Ba2Li (I4/mcm, no. 140) | HSE06 | density of states within about 0.2 eV of the Fermi level: 1.271 states/eV per atom | shear modulus (Hill average): 4.62 GPa | Young's modulus (Hill average): 11.74 GPa | elastic constant C11: 14.21 GPa | elastic constant C12: 6.16 GPa | elastic constant C13: 5.88 GPa